DFT results

## trigonal Ti₃NbAl₂ (space group P3̄m1)
r2SCAN meta-GGA results
Ti–Al nearest-neighbor distance: 2.65 Å
Ti–Nb nearest-neighbor distance: 2.74 Å